DFT results

According to r²SCAN, the (110) surface of cubic SrMg$_{3}$O$_{4}$ (Pm$\bar{3}$m) has an ionization energy of 4.13 eV.
At the HSE06 level, triclinic Ba$_{12}$TiRu$_{3}$O$_{28}$ (P1) shows a theoretical least direct gap of 0.39 eV.
At the r²SCAN level, the (0001) surface of rhombohedral MgCdBr$_{4}$ (R$\bar{3}$m) shows a surface energy of 0.02 J/m².
At the r²SCAN level, tetragonal MnGaAl$_{2}$ (P4$_{2}$/mnm) shows a volume of 16.3 Å³ per atom.